Computed values

Within r2SCAN, Sn4AgAu2 in R-3m is found to have an elastic constant C33 of 111.1 GPa, an elastic constant C44 of 17.97 GPa, a Poisson's ratio (Hill average) of 0.407, a longitudinal speed of sound in a polycrystal of 3.144 km/s, a transverse speed of sound in a polycrystal of 1.247 km/s and an elastic Debye temperature of 145.9 K.
GaTi4C2O in P-6m2 was studied in HSE06, where its elastic constant C33 equals 380.3 GPa, its elastic constant C44 equals 127.3 GPa, its Poisson's ratio (Hill average) equals 0.197, its longitudinal speed of sound in a polycrystal equals 8.460 km/s, its transverse speed of sound in a polycrystal equals 5.198 km/s and its elastic Debye temperature equals 754.3 K.
Within PBEsol, GaHg2NaS4 in I-42m (cell parameters taken from AgHg2GaS4) is found to have an elastic constant C33 of 72.97 GPa, an elastic constant C44 of 14.74 GPa and a Poisson's ratio (Hill average) of 0.435.
CuV5 in P4/mmm was studied in PBEsol, where its elastic constant C33 equals 268.2 GPa, its elastic constant C44 equals 23.10 GPa, its Poisson's ratio (Hill average) equals 0.402, its longitudinal speed of sound in a polycrystal equals 5.965 km/s, its transverse speed of sound in a polycrystal equals 2.417 km/s and its elastic Debye temperature equals 348.7 K.
Within HSE06, Rb2SiH5F in I4mm is found to have an elastic constant C33 of 25.80 GPa, an elastic constant C44 of 8.76 GPa, a Poisson's ratio (Hill average) of 0.272, a longitudinal speed of sound in a polycrystal of 3.342 km/s, a transverse speed of sound in a polycrystal of 1.871 km/s and an elastic Debye temperature of 248.4 K.
Within r2SCAN, Ga2IrTi5 in I4/mmm is found to have an elastic constant C33 of 187.7 GPa, an elastic constant C44 of 94.16 GPa, a Poisson's ratio (Hill average) of 0.300, a longitudinal speed of sound in a polycrystal of 5.634 km/s, a transverse speed of sound in a polycrystal of 3.010 km/s and an elastic Debye temperature of 401.7 K.
Within LDA, NiCo3Nb2Si4 in P-4m2 is found to have an elastic constant C33 of 384.7 GPa, an elastic constant C44 of 103.2 GPa, a largest spin moment on one atom of 0.000 μB, a Poisson's ratio (Hill average) of 0.294, a longitudinal speed of sound in a polycrystal of 7.221 km/s and a transverse speed of sound in a polycrystal of 3.900 km/s.
SnCaCl6 in R-3 (cell parameters taken from CaTiCl6) was studied in r2SCAN, where its elastic constant C33 equals 55.43 GPa, its elastic constant C44 equals 22.68 GPa, its Poisson's ratio (Hill average) equals 0.286, its longitudinal speed of sound in a polycrystal equals 4.157 km/s, its transverse speed of sound in a polycrystal equals 2.275 km/s and its elastic Debye temperature equals 257.4 K.
Within r2SCAN, Cd6Ni in R-3 is found to have an elastic constant C33 of 83.43 GPa, an elastic constant C44 of 7.79 GPa, a Poisson's ratio (Hill average) of 0.455, a longitudinal speed of sound in a polycrystal of 2.997 km/s, a transverse speed of sound in a polycrystal of 0.861 km/s and an elastic Debye temperature of 109.4 K.
Within PBEsol, PdPt5Nb4 in P4/mmm is found to have an elastic constant C33 of 407.9 GPa, an elastic constant C44 of 142.1 GPa, a Poisson's ratio (Hill average) of 0.307, a longitudinal speed of sound in a polycrystal of 5.080 km/s, a transverse speed of sound in a polycrystal of 2.682 km/s and an elastic Debye temperature of 356.9 K.
Na2BeGeO4 in I-4 (cell parameters taken from BeAg2GeO4) was studied in r2SCAN, where its elastic constant C33 equals 87.58 GPa, its elastic constant C44 equals 68.33 GPa, its Poisson's ratio (Hill average) equals 0.255, its longitudinal speed of sound in a polycrystal equals 6.417 km/s, its transverse speed of sound in a polycrystal equals 3.678 km/s and its elastic Debye temperature equals 534.8 K.
Within r2SCAN+rVV10, CrSnInCl6 in P3 is found to have an elastic constant C33 of 29.66 GPa, an elastic constant C44 of 2.50 GPa, a largest spin moment on one atom of 2.771 μB and a Poisson's ratio (Hill average) of 0.351.
ordered Rb1.5KLi0.5Bi in R-3m was studied in PBEsol, where its elastic constant C33 equals 27.63 GPa, its elastic constant C44 equals 2.54 GPa and its Poisson's ratio (Hill average) equals 0.297.
LiHg2TlTe4 in I-42m was studied in SG4, where its elastic constant C33 equals 41.09 GPa, its elastic constant C44 equals 13.86 GPa, its Poisson's ratio (Hill average) equals 0.347, its longitudinal speed of sound in a polycrystal equals 2.537 km/s, its transverse speed of sound in a polycrystal equals 1.228 km/s and its elastic Debye temperature equals 127.0 K.
Within HSE06, Ca2AsH in P4/nmm (on the lattice of Ca2SbH) is found to have an elastic constant C33 of 70.96 GPa, an elastic constant C44 of 19.36 GPa and a Poisson's ratio (Hill average) of 0.237.
Within PBEsol, BiCa4Se2Cl in I4/mmm is found to have an elastic constant C33 of 86.44 GPa, an elastic constant C44 of 20.45 GPa, a Poisson's ratio (Hill average) of 0.238, a longitudinal speed of sound in a polycrystal of 4.267 km/s, a transverse speed of sound in a polycrystal of 2.503 km/s and an elastic Debye temperature of 274.6 K.
Ta2Ti2WRu3 in P4mm was studied in PBEsol, where its elastic constant C33 equals 420.1 GPa, its elastic constant C44 equals 78.01 GPa, its Poisson's ratio (Hill average) equals 0.332, its longitudinal speed of sound in a polycrystal equals 5.322 km/s, its transverse speed of sound in a polycrystal equals 2.668 km/s and its elastic Debye temperature equals 359.9 K.
SnBa2Te3 in P-3m1 was studied in HSE06, where its elastic constant C33 equals 49.49 GPa, its elastic constant C44 equals 28.97 GPa, its Poisson's ratio (Hill average) equals 0.253, its longitudinal speed of sound in a polycrystal equals 3.262 km/s, its transverse speed of sound in a polycrystal equals 1.877 km/s and its elastic Debye temperature equals 181.8 K.
Within r2SCAN, Nb3Au2 in I4/mmm is found to have an elastic constant C33 of 285.7 GPa, an elastic constant C44 of 53.32 GPa, a Poisson's ratio (Hill average) of 0.354, a longitudinal speed of sound in a polycrystal of 4.597 km/s, a transverse speed of sound in a polycrystal of 2.188 km/s and an elastic Debye temperature of 281.2 K.
HfZnN2 in P3m1 was studied in PBEsol, where its elastic constant C33 equals 379.1 GPa, its elastic constant C44 equals 54.95 GPa, its Poisson's ratio (Hill average) equals 0.303, its longitudinal speed of sound in a polycrystal equals 5.849 km/s, its transverse speed of sound in a polycrystal equals 3.111 km/s and its elastic Debye temperature equals 454.0 K.
Within PBEsol, BiZn3Rh4 in I4/mmm is found to have an elastic constant C33 of 270.5 GPa, an elastic constant C44 of 80.64 GPa, a Poisson's ratio (Hill average) of 0.330, a longitudinal speed of sound in a polycrystal of 4.882 km/s, a transverse speed of sound in a polycrystal of 2.458 km/s and an elastic Debye temperature of 337.2 K.
Within PBEsol, In3ScSr2O8 in R-3m is found to have an elastic constant C33 of 188.7 GPa, an elastic constant C44 of 27.34 GPa, a Poisson's ratio (Hill average) of 0.387, a longitudinal speed of sound in a polycrystal of 5.507 km/s, a transverse speed of sound in a polycrystal of 2.366 km/s and an elastic Debye temperature of 324.1 K.
Mg3FeLu4 in P4/mmm was studied in r2SCAN, where its elastic constant C33 equals 72.54 GPa, its elastic constant C44 equals 50.20 GPa, its Poisson's ratio (Hill average) equals 0.237, its longitudinal speed of sound in a polycrystal equals 3.743 km/s, its transverse speed of sound in a polycrystal equals 2.196 km/s and its elastic Debye temperature equals 253.2 K.
Within r2SCAN, chalcopyrite-type CuPN2 is found to have an elastic constant C33 of 360.9 GPa, an elastic constant C44 of 138.4 GPa, a Poisson's ratio (Hill average) of 0.289, a longitudinal speed of sound in a polycrystal of 8.338 km/s, a transverse speed of sound in a polycrystal of 4.544 km/s and an elastic Debye temperature of 711.5 K.